Calculated properties

formula  symmetry  system  functional  mean distance to the nearest neighbour [Å]  distance between the film's outermost nuclei [Å]  shortest distance between two atoms [Å]
IrSiTe(010) slab  P2₁/c  t_film = 6.3 Å  HSE  2.397  4.833  2.276